DFT results

We ran ωB97M-V//ωB97X-D3(BJ) on the dissociation of RuF2(NH2)⁻ into RuF(NH2) and F⁻ in the gas phase (remark: not checked against measurements) and found that its energy change on dissociation at 0 K is 2.65 eV.